Calculations on hexagonal KZnBi intermetallic (P6₃/mmc) with DFT (PBE) yield a heat of formation of -0.30 eV per atom.